corundum (Al₂O₃), Zn_Al–Zn_Al, charge 0, spin 1, about Ci symmetry, nucleus: O with 2 Al at 1.85 to 1.94 Å and 2 Zn at 1.98 to 2.16 Å, with the most spin, mean of 2 alike by PBEsol on HSE06 geometries (remark: HSE06, which gave the structure, may spread the hole too far) -> isotropic hyperfine parameter a for ¹⁷O -7.58 MHz, ¹⁷O anisotropic HFCC A_aniso (A∥ = A_iso + 2A_aniso) -28.1 MHz, quadrupolar coupling constant χ of oxygen-17 -5.91 MHz, site spin magnetisation (Voronoi-cell integration) 0.358 electrons
m-ZrO₂, Nb_Zr–C_O, charge -2, spin 1/2, on the O site with 4 Zr at a mean 2.21 Å, about C1 symmetry, nucleus: O with 3 Zr at 2.14 to 2.25 Å and 1 Nb at 2.20 Å, 2.2 Å from the atom with the most spin by DD-PBE0 on HSE06 geometries -> isotropic hyperfine parameter a for ¹⁷O -2.02 MHz, ¹⁷O anisotropic HFCC A_aniso (A∥ = A_iso + 2A_aniso) -4.05 MHz, quadrupolar coupling constant χ of oxygen-17 -1.02 MHz, site spin magnetisation (Voronoi-cell integration) 0.035 electrons
monoclinic HfO2 in P21/c, Al on Hf's site next to Ti on Hf's site, charge 0, spin 1/2, about C1 symmetry, nucleus: O with 1 Al at 2.10 Å, 1 Ti at 2.24 Å and 1 Hf at 2.26 Å, with the most spin by HSE (remark: a lower, rearranged state exists) -> isotropic hyperfine parameter a for ¹⁷O -50.3 MHz, ¹⁷O anisotropic HFCC A_aniso (A∥ = A_iso + 2A_aniso) -129 MHz, quadrupolar coupling constant χ of oxygen-17 -14.4 MHz, asymmetry parameter of the electric-field-gradient (EFG) tensor 0.21, site spin magnetisation (Voronoi-cell integration) 0.892 electrons, s-orbital spin population in the atom's PAW sphere 0.013 electrons
cubic Y2O3 in Ia-3, N on O's site next to N on O's site, charge +1, spin 1/2, about C2 symmetry, nucleus: O with 4 Y at 2.23 to 2.35 Å, 3.52 Å from the atom with the most spin, mean of 2 alike by PBEsol on HSE06 geometries -> isotropic hyperfine parameter a for ¹⁷O -0.30 MHz, ¹⁷O anisotropic HFCC A_aniso (A∥ = A_iso + 2A_aniso) -0.28 MHz, quadrupolar coupling constant χ of oxygen-17 0.76 MHz, site spin magnetisation (Voronoi-cell integration) 0.002 electrons
periclase (MgO), N_O–N_O, charge +2, spin 1, about D2h symmetry, nucleus: O with 6 Mg at 2.09 to 2.17 Å, 2.72 Å from the atom with the most spin, mean of 4 alike by DD-PBE0 on HSE06 geometries -> isotropic hyperfine parameter a for ¹⁷O 1.88 MHz, ¹⁷O anisotropic HFCC A_aniso (A∥ = A_iso + 2A_aniso) -1.35 MHz, quadrupolar coupling constant χ of oxygen-17 1.20 MHz, site spin magnetisation (Voronoi-cell integration) 0.013 electrons
HfSiO₄ in I4₁/amd, Y_Hf–N_O, charge 0, spin 1, about Cs symmetry, nucleus: O with 1 Si at 1.60 Å and 2 Hf at 2.12 to 2.27 Å, 2.7 Å from the atom with the most spin, mean of 2 alike by HSE -> isotropic hyperfine parameter a for ¹⁷O -1.92 MHz, ¹⁷O anisotropic HFCC A_aniso (A∥ = A_iso + 2A_aniso) -2.97 MHz, site spin magnetisation (Voronoi-cell integration) 0.031 electrons, s-orbital spin population in the atom's PAW sphere 0.001 electrons, p-orbital spin population in the atom's PAW sphere 0.028 electrons
ZrHfO₄ in Pc, Ta_Hf, polar orthorhombic phase, Hf and Zr in alternate (001) planes, charge 0, spin 1/2, about C1 symmetry, nucleus: O with 1 Ta at 2.09 Å, 2 Zr at 2.14 to 2.25 Å and 1 Hf at 2.28 Å, 2.09 Å from the atom with the most spin by PBEsol on HSE06 geometries -> isotropic hyperfine parameter a for ¹⁷O 2.07 MHz, ¹⁷O anisotropic HFCC A_aniso (A∥ = A_iso + 2A_aniso) -1.94 MHz, quadrupolar coupling constant χ of oxygen-17 -1.58 MHz, site spin magnetisation (Voronoi-cell integration) 0.022 electrons
hexagonal GaN, O_N–Fe_Ga, charge 0, spin 2, about Cs symmetry, nucleus: O with 3 Ga at 1.96 to 1.98 Å and 1 Fe at 2.20 Å, part of the defect, 2.2 Å from the atom with the most spin by DD-PBE0 on HSE06 geometries -> isotropic hyperfine parameter a for ¹⁷O -8.85 MHz, ¹⁷O anisotropic HFCC A_aniso (A∥ = A_iso + 2A_aniso) -1.53 MHz, quadrupolar coupling constant χ of oxygen-17 2.78 MHz, site spin magnetisation (Voronoi-cell integration) 0.045 electrons
antiferrodistortive TiSrO₃, Tc_Ti, charge 0, spin 3/2, about C1 symmetry, nucleus: O with 1 Ti at 1.96 Å, 1 Tc at 1.97 Å and 3 Sr at 2.73 to 2.78 Å, 1.97 Å from the atom with the most spin, mean of 2 alike by HSE (remark: some of the distortion may be the host's own) -> isotropic hyperfine parameter a for ¹⁷O -0.30 MHz, ¹⁷O anisotropic HFCC A_aniso (A∥ = A_iso + 2A_aniso) 2.75 MHz, quadrupolar coupling constant χ of oxygen-17 -2.95 MHz, asymmetry parameter of the electric-field-gradient (EFG) tensor 0.01, site spin magnetisation (Voronoi-cell integration) 0.104 electrons, p-orbital spin population in the atom's PAW sphere 0.057 electrons
β-Ga2O3 in C2/m, Fe on Ga's site next to Mg on Ga's site, charge +1, spin 3/2, on the Ga site with 6 O at a mean 2.00 Å and the Ga site with 6 O at a mean 2.00 Å, about C1 symmetry, nucleus: O with 1 Fe at 1.83 Å and 2 Ga at 1.91 to 2.05 Å, 1.83 Å from the atom with the most spin by HSE (remark: the ground state is unsure) -> isotropic hyperfine parameter a for ¹⁷O -7.15 MHz, ¹⁷O anisotropic HFCC A_aniso (A∥ = A_iso + 2A_aniso) 6.91 MHz, quadrupolar coupling constant χ of oxygen-17 -6.57 MHz, asymmetry parameter of the electric-field-gradient (EFG) tensor 0.84, site spin magnetisation (Voronoi-cell integration) 0.039 electrons, s-orbital spin population in the atom's PAW sphere 0.002 electrons
InGaZnO4 in P2/m, Li on Zn's site next to Zn on Ga's site, Ga and Zn ordered in rows, charge -1, spin 1/2, about C1 symmetry, nucleus: O with 1 Li at 1.95 Å and 2 Zn at 1.97 to 2.01 Å, with the most spin by r2SCAN on HSE06 geometries (remark: in a test radical the isotropic part was over 25% off the all-electron value) -> isotropic hyperfine parameter a for ¹⁷O -101 MHz, ¹⁷O anisotropic HFCC A_aniso (A∥ = A_iso + 2A_aniso) -121 MHz
hexagonal La2O3 in P-3m1, Y on La's site next to Y on La's site, charge +1, spin 1/2, about Cs symmetry, nucleus: O with 1 O at 2.36 Å, 2 Y at 2.56 Å and 4 La at 2.64 to 3.08 Å, with the most spin by r2SCAN on HSE06 geometries (remark: in a test radical the isotropic part was over 25% off the all-electron value) -> isotropic hyperfine parameter a for ¹⁷O -85.3 MHz, ¹⁷O anisotropic HFCC A_aniso (A∥ = A_iso + 2A_aniso) -86.0 MHz